Calculated properties

Calculations on LaCsO2 (space group R3m, #160) with r2SCAN meta-GGA yield a frequency of the lowest Γ-point optical mode (negative values denote imaginary frequencies) of 42.12 cm⁻¹, a lattice thermal conductivity (κ_xx + κ_yy + κ_zz)/3 at 300 K of 4.276 W/mK, an in-plane (⊥ c) lattice thermal conductivity at 300 K of 4.978 W/mK, a κ_L,c(300 K) of 2.871 W/mK and a directionally averaged lattice thermal conductivity at 300 K without isotope scattering of 4.276 W/mK.

With BEEF-vdW, we obtain for MoNbSi (space group P-62m, #189) a density of states N(E) averaged over approximately E_F ± 0.2 eV of 0.401 states/eV per atom.